Computed values

When Ba3 O9 Rh2 W1 (space group P63/mmc) is calculated with r2SCAN, the electron effective mass m_n* (density of states) is 5.8 mₑ, the conduction band effective density of states N_c at 300 K is 3.5e+20 cm⁻³, the energy separation to the next conduction band is 0.00 eV, the hole effective mass m_p* is 3.4 mₑ, the DOS effective mass m*_DOS (holes) is 6.6 mₑ and the effective DOS N_v (T = 300 K) is 4.2e+20 cm⁻³.
We ran HSE06 on As1 Br6 K1 Tl2 (space group R-3) and found that its calculated minimum direct band gap is 3.86 eV, its calculated electronic band gap E_g with SOC included is 3.51 eV and its calculated SOC-corrected minimum direct gap is 3.75 eV.
When C10H8O2 (space group P-1) is calculated with r²SCAN+rVV10 shifted to the HSE06 gap, the refractive index n (λ → ∞) is 1.81, the electronic dielectric constant is 3.28, the index of refraction n for 589 nm light is 1.87, the birefringence in the long-wavelength limit is 0.350, the 589 nm birefringence is 0.420 and the Abbe no. is 17.
We ran r²SCAN+rVV10 on Ba1 Na1 Nb1 S4 (space group P21/c) and found that its nearest-neighbour Nb–S distance is 2.26 Å, its nearest-neighbour Na–S distance is 2.87 Å and its nearest-neighbour Ba–S distance is 3.14 Å.
When Fe1 O8 Pa1 Si2 (space group I-4m2) is calculated with r²SCAN+U, the average Fe Bader charge is 2.05 e, the average Pa Bader charge is 3.13 e, the average Si Bader charge is 3.31 e and the average O Bader charge is -1.48 e.
We ran r²SCAN with spin–orbit coupling on Co7 Fe1 Ir2 (space group P-1) and found that its MAE per unit volume is 3.07 MJ/m³, its magnetocrystalline anisotropy (MCA) is 0.28 meV per magnetic atom, its μ₀H_K is 4.5 T, its hardness parameter κ is 1.14, its theoretical limit of the magnetic energy product (BH)_max is 594 kJ/m³ and its spin magnetization μ₀M is 1.73 T.
We ran r²SCAN+rVV10 on C10H9NO2Se (space group P-1) and found that its average C Bader charge is 0.25 e, its average H Bader charge is 0.06 e, its average O Bader charge is -1.21 e, its average N Bader charge is -1.26 e and its average Se Bader charge is 0.65 e.
When ThTiO4 (space group I41/amd) is calculated with r²SCAN shifted to the HSE06 gap, the absorption threshold for vertical transitions at α = 1 μm⁻¹ is 5.86 eV, the calculated optical absorption onset relative to E_g is 0.36 eV, the absorption threshold for vertical transitions at α = 10 μm⁻¹ is 6.14 eV, the 589 nm absorption coefficient due to k-conserving transitions is 0.00 per μm and the ideal solar cell efficiency for a 0.5 μm thick absorber with direct absorption only is 0.0 %.
When In1 S2 Ti1 (space group C2/m) is calculated with r2SCAN, the reflectivity at 450 nm is 39 %, the reflectivity at 550 nm is 44 %, the reflectivity at 633 nm is 44 % and the reflectivity at 650 nm is 44 %.
When P1 Sb1 Ti1 Zr1 (space group P-6m2) is calculated with r2SCAN, the magnitude of the Ti quadrupole coupling constant is 7.28 MHz, the position of the highest-frequency peak in the titanium NQR spectrum is 1.56 MHz, the electric field gradient (EFG) V_zz at phosphorus nuclei is 0.74 ×10²¹ V/m² and the quadrupole asymmetry parameter for phosphorus is 0.00.
We ran r2SCAN on Sn3 Y2 Zn3 (space group Pmmm) and found that its Drude plasma energy ħΩ_p is 5.33 eV, its Fermi-surface rms average of v_F is 8.01 ×10⁵ m/s, its ρ·λ is 15.0 ×10⁻¹⁶ Ω m², its lowest free-carrier plasma energy is 5.15 eV, its max. plasma freq. is 5.64 eV and its best-axis ρλ is 13.4 ×10⁻¹⁶ Ω m².
When MgHgSe2 (space group Pmn21) is calculated with r²SCAN+rVV10 shifted to the HSE06 gap, the refractive index n (λ → ∞) is 2.54, the electronic dielectric constant is 6.44, the index of refraction n for 589 nm light is 2.77, the birefringence in the long-wavelength limit is 0.060, the 589 nm birefringence is 0.067 and the absorption threshold for vertical transitions at α = 1 μm⁻¹ is 1.39 eV.
When MnSb4S7 (space group C2/m) is calculated with r²SCAN+rVV10, the elastic stiffness C44 is 9.7 GPa, the elastic stiffness C55 is 15.0 GPa, the elastic stiffness C66 is 43.4 GPa, the elastic stiffness C15 is -2.1 GPa, the elastic stiffness C25 is 0.5 GPa and the elastic stiffness C35 is -0.9 GPa.
We ran r2SCAN on Zr2Be2Zn (space group Cmmm) and found that its volume-normalised absorption cross-section of a small spherical particle in water over 400–700 nm is 16 μm²/μm³ and its volume-normalised absorption cross-section of a small spherical particle in water over 700–1350 nm is 4.5 μm²/μm³.
When CePdGa6 (space group P4/mmm) is calculated with r2SCAN, the avg. Bader vol. (Ce) is 22.3 Å3, the avg. Bader vol. (Pd) is 19.8 Å3 and the avg. Bader vol. (Ga) is 17.9 Å3.
We ran r2SCAN on Cr1 Cs1 P2 S7 (space group C2) and found that its mean energy of the filled sulfur 3p states measured from the valence band edge is -2.46 eV.